1. gas-phase reaction TiPhCl3 → TiCl3 + Ph: CCSD(T)//PBE0-D3(BJ) (remark: not checked against measurements) bond dissociation enthalpy (BDE) at 298 K 270.0 kJ mol⁻¹